We ran G0W0@ωB97X-D3(BJ)//ωB97X-D3(BJ) on gaseous NbO(OH)2 (name: dihydroxooxoniobium) (remark: not checked against measurements) and found that its BE of occupied level 1 (levels counted from the highest, degeneracies grouped) is 7.9 eV, its BE of occupied level 2 (levels counted from the highest, degeneracies grouped) is 11.9 eV, its BE of occupied level 3 (levels counted from the highest, degeneracies grouped) is 11.9 eV, its BE of occupied level 4 (levels counted from the highest, degeneracies grouped) is 12.2 eV, its BE of occupied level 5 (levels counted from the highest, degeneracies grouped) is 12.8 eV and its BE of occupied level 6 (levels counted from the highest, degeneracies grouped) is 13.7 eV.